DFT results

Within r2SCAN, Eu2AlTiO6 (P21/c) is found to have a D(EF) of 1.00 per eV per atom.

Within r2SCAN+rVV10, NiMn2Te6 (P-31m) is found to have a magnetisation μ0M of 0.34 T and a spin polarization P at the Fermi energy of 59 %.

ScFe4Si2 (Pnnm) was studied in r2SCAN, where its free-carrier plasma frequency equals 2.36 eV, its r.m.s. Fermi speed equals 2.34 ×10⁵ m/s, its ρλ equals 22.3 ×10⁻¹⁶ Ω m², its lowest free-carrier plasma energy equals 1.67 eV, its maximum plasma frequency equals 2.94 eV and its resistivity–mean free path product along the best axis equals 14.6 ×10⁻¹⁶ Ω m².

Within r2SCAN, Mg3InAl (Pnma) is found to have a D(EF) of 0.36 per eV per atom.

Within r2SCAN, Rb2KPb2F7 (C2/m) is found to have a mean Bader charge on rubidium atoms of 0.90 e, a mean Bader charge on potassium atoms of 0.91 e, a mean Bader charge on lead atoms of 1.55 e and a mean Bader charge on fluorine atoms of -0.83 e.

BaIn2Te2S2 (Cccm) was studied in HSE06, where its calculated band gap equals 2.51 eV.

Within r2SCAN, ordered VW1.5Mo0.5 (C2/m) is found to have a ⟨V_Bader⟩(V) of 11.3 Å^3, a ⟨V_Bader⟩(W) of 16.9 Å^3 and a ⟨V_Bader⟩(Mo) of 16.4 Å^3.

Within r2SCAN, Ba2PbF8 (Cm) is found to have a per-atom electron population of the occupied F(2p) states of 5.7 and an occupied F 2p band center relative to the valence band maximum of -1.39 eV.

C14H18N4Se2 (P-1) was studied in HSE06, where its calculated band gap equals 3.49 eV.

Within r2SCAN, Pa3Cu2Si4 (C2/m) is found to have a total magnetic moment per atom of 0.18 μ_B/atom.

Within r2SCAN, Ni5GaAs2 (Immm) is found to have a formation enthalpy of -0.27 eV/atom.

Within r2SCAN, Ti3Au2Al3 (Pmmm) is found to have a D(EF) of 0.39 per eV per atom.

La2CuZn3Al4 (P-4m2) was studied in r2SCAN, where its mean Bader charge on lanthanum atoms equals 1.43 e, its mean Bader charge on copper atoms equals -1.31 e, its mean Bader charge on zinc atoms equals -1.42 e and its mean Bader charge on aluminum atoms equals 0.68 e.

Within r2SCAN, Mg3TaRh4 (Pmmm) is found to have a ⟨V_Bader⟩(Mg) of 5.2 Å^3, a ⟨V_Bader⟩(Ta) of 13.1 Å^3 and a ⟨V_Bader⟩(Rh) of 23.1 Å^3.

Ti2S3 (P-31c) was studied in r2SCAN, where its absorption cross section per unit volume of a small sphere in water from 400 to 700 nm equals 17 μm²/μm³ and its absorption cross section per unit volume of a small sphere in water from 700 to 1350 nm equals 11 μm²/μm³.

Within r2SCAN, K4Nb2Si8O23 (P-1) is found to have an electron DOS mass mde of 16 m_e, an effective density of states at the conduction band edge at room temperature of 1.7e+21 per cm³, an energy offset of the second conduction band from the first of 0.05 eV, an effective mass of a hole (m*h) of 17 m_e, a hole density-of-states effective mass of 12 m_e and an effective density of states for holes at room temperature of 1e+21 per cm³.